Simulation summary

Calculations on polar orthorhombic (Pca21) HfO2 (biaxially strained (-3%) (101) film, monodomain state, direction 1 the long axis and direction 3 the polar axis, with P measured from fluorite) with DFT (LDA) (remark: not checked against measurements) yield a second-order elastic constant C11 of 485 GPa, a second-order elastic constant C22 of 404 GPa, a second-order elastic constant C33 of 403 GPa, a second-order elastic constant C23 of 150 GPa, a second-order elastic constant C13 of 162 GPa and a second-order elastic constant C12 of 221 GPa.

Calculations on substitutional Ni on the Ru site at a prismatic ⟨a⟩ edge dislocation in Ru (P63/mmc, hexagonal) (1/3⟨11-20⟩(1-100) slip system, line direction ξ = [0001], 1 defect per 8.5 Å of line length) with RPBE on PBEsol geometries (remark: the same calculation in r2SCAN missed its lab check in other metals) yield a binding energy to the dislocation (positive = attractive) of 0.60 eV.

Calculations on the reaction CH2CHCH2* + O* → CH2CCH2* + OH* on the Mo(111) surface with optB88-vdW//rev-vdW-DF2 (remark: the same calculation in rev-vdW-DF2 missed its lab check) yield an activation energy E_a (reference: reactants adsorbed separately) of 1.29 eV.

With rev-vdW-DF2//r²SCAN+rVV10, we obtain for silanol-terminated alpha-quartz SiO2 (0001) surface (9.7 geminal OH/nm²) after a HF uptake of 0.7 molecules/nm² (in-plane supercell area: 1.44 nm2) a ΔV_vac relative to the unmodified surface, referenced to the bulk-like potential in the slab interior of -0.25 eV.

With HSE06 ΔSCF on r²SCAN geometries, we obtain for an O atom (of a hydroxyl; neighbours Zn at 2.05 Å (which has 4 O), In at 2.16 Å (6 O), In at 2.57 Å (6 O); H at 0.968 Å; 0.97 Å from the defect) at interstitial H (charge +1; as a hydroxyl; nearest metals Zn at 2.4 Å, In at 2.6 Å, In at 2.7 Å, Ga at 2.9 Å and In at 3.4 Å) in low-density amorphous structure of InGaZnO4 at 5.53 grams per cubic centimetre (remark: a learned potential made the glass; includes a lasting rearrangement of the glass; without the cell's charged background, about 0.2 eV higher per unit of positive charge) an O 1s XPS binding energy shift vs. the mean over O atoms in the defect-free film of 1.07 eV.

Calculations on oxygen vacancy in amorphous indium–zinc oxide (In:Zn atomic ratio 2:1) with DD-PBE0 (remark: a learned potential made the glass; not checked against measurements; leaves out sites that trap nothing; some of its traps are shallow in r2SCAN, and may ionise in a larger cell) yield a standard deviation of the (+2/0) charge transition level over sites of 0.33 eV, a spread (1σ) of the +2/0 defect transition level over sites, once any downhill hop has occurred in each charge state of 0.32 eV and a standard deviation over sites of the +2/0 transition level, both charges at one site of 0.37 eV.

Calculations on one Li adatom on free-standing monolayer 1H-MoS2 with two S vacancies, one per face at the closest possible separation, under 2% biaxial tensile strain (adatom at its binding site) with r²SCAN+rVV10 yield a Bader partial charge of lithium of 0.92 e, a Hirshfeld magnetic moment of Li of 0.01 μB, a net spin magnetization of 1 μB, a minimum Li–S distance of 2.54 angstrom and a minimum Li–Mo distance of 2.98 angstrom.

With rev-vdW-DF2, we obtain for CO on the unpassivated, Ti-terminated (111) surface of TiN (associative (non-dissociative) adsorption at 1.08 nm⁻²) a shortest bond from adsorbate C to surface Ti of 1.99 angstrom.

With r²SCAN+rVV10, we obtain for the reaction Si3H8(g) → Si3H7* + H* (dissociative adsorption) at neighbouring atoms of two dimers in one row (bare Si and bare Si) on 2×1-reconstructed clean Si(001) (2.36 nm² simulation cell) a transition-state interatomic distance of the Si–Si bond made in the reaction of 2.89 angstrom, a TS distance between the H and Si atoms that become bonded of 1.71 angstrom, a TS bond length of the Si–H bond that is cleaved of 1.73 angstrom and a lower-bound estimate of the transition structure's imaginary frequency of 130 1/cm.

With optB88-vdW//rev-vdW-DF2, we obtain for an adlayer of Cp on Si-terminated tetragonal MoSi2(112) (1.65 nm² cell) (remark: not checked against measurements; the surface itself rearranges) a ΔE_f per adsorbate at 5.4 nm^-2 vs. CH4(g) and H2(g), mean of 5.68 eV.

Calculations on the gas-phase reaction Ga(NMe2) → Ga + NMe2 with a collision-limit estimate on ωB97M-V//PBE0-D3(BJ) (remark: not checked against measurements) yield a log10(k∞,max/s⁻¹) at 200 °C of -16.3, a log10(k∞,max/s⁻¹) at 300 °C of -10.5 and a log10(k∞,max/s⁻¹) at 400 °C of -6.5.

Calculations on the 180° domain wall on (100) in tetragonal BaTiO3 (at -0.5% biaxial strain across the polar axis) with HSE06 on r²SCAN+rVV10 geometries (remark: not checked against measurements) yield a calculated band gap E_g (of a single domain, on the supercell's k-mesh) of 3.37 eV, a calculated band gap E_g (with the walls, on the supercell's k-mesh) of 3.36 eV, a valence band edge relative to the single-domain value of 0.00 eV and a ΔE_CBM (vs. single domain) of -0.01 eV.